Simulation summary

compound, system, theory, remark, ν̃_harm [cm⁻¹]
a-SiO₂ with 4.1 surface OH sites per nm², "band of the Si-O stretch of OH bonded to Si (mixed with the bend of OH bonded to Si; motion of the slab's own bonds; the higher in wavenumber of 2 such; one mode per cell) at the reacting site after the step O-H* + O-SiMe2(NMe2)* → (O)2SiMe2* + HNMe2 (earlier: SiMe2(NMe2)2 binds at O-H and loses NMe2 as HNMe2), in-plane cell area of 1.5 nm²", rev-vdW-DF2, "such values missed their lab check in r2SCAN+rVV10; one small patch, and a learned potential made the glass; the product may have lower forms", 1037